Calculated properties

According to r²SCAN+rVV10, monoclinic NiOsSb₄ (nickel osmium antimonide) in P2/m has a shear modulus of elasticity of 67 GPa and a Young's modulus of 169 GPa.

According to r2SCAN meta-GGA, monoclinic ordered Sc₃Se₀.₅S₁.₅ in P2₁/m has a shear modulus of elasticity of 46 GPa and a Young's modulus of 117 GPa.

According to r2SCAN meta-GGA, monoclinic Ti-Ga compound Ti₃Ga₄ in P2/m has a shear modulus of elasticity of 79 GPa and a Young's modulus of 192 GPa.

At the r2SCAN meta-GGA level, triclinic Ca₁₂IrV₇O₃₂ (calcium iridium vanadium oxide) in P1 shows a shear modulus of elasticity of 31 GPa and a Young's modulus of 82 GPa.

According to r2SCAN meta-GGA, monoclinic Mn-Fe compound Mn₅Fe in C2/m has a shear modulus of elasticity of 53 GPa and a Young's modulus of 132 GPa.

According to r²SCAN+rVV10, rhombohedral Ba₆YO₇ (barium yttrium oxide) in R3̄ has a shear modulus of elasticity of 42 GPa and a Young's modulus of 108 GPa.

According to r2SCAN meta-GGA, monoclinic Lu₂Mn₂Si₂C in C2/m has a shear modulus of elasticity of 75 GPa and a Young's modulus of 183 GPa.

According to r2SCAN meta-GGA, tetragonal Sm-Ir compound Sm₅Ir₃ in P4/ncc has a shear modulus of elasticity of 25 GPa and a Young's modulus of 69 GPa.

At the r2SCAN meta-GGA level, Pr2Pt6Ga in C2/m shows a shear modulus of elasticity of 52 GPa and a Young's modulus of 140 GPa.

At the r²SCAN+rVV10 level, LiZnInF6 in P321 shows a shear modulus of elasticity of 30 GPa and a Young's modulus of 79 GPa.

According to r²SCAN+rVV10, Ag3SiTe4 in I-42m has a shear modulus of elasticity of 9 GPa and a Young's modulus of 25 GPa.

According to DFT (PBEsol), monoclinic Zn₃Mo₂O₉ (zinc molybdenum oxide) in P2₁/m has a shear modulus of elasticity of 27 GPa and a Young's modulus of 67 GPa.

At the r2SCAN meta-GGA level, MnNi3Ge2 in P21/m shows a shear modulus of elasticity of 37 GPa and a Young's modulus of 103 GPa.

According to r²SCAN+rVV10, orthorhombic Sr-Mg-Pt compound SrMg₂Pt in Cmcm has a shear modulus of elasticity of 23 GPa and a Young's modulus of 59 GPa.

At the r²SCAN+D4 level, orthorhombic NdTe₅ (neodymium telluride) in Pnma shows a shear modulus of elasticity of 15 GPa and a Young's modulus of 38 GPa.

According to r²SCAN+rVV10, double perovskite Sr₂LaBiO₆ has a shear modulus of elasticity of 54 GPa and a Young's modulus of 141 GPa.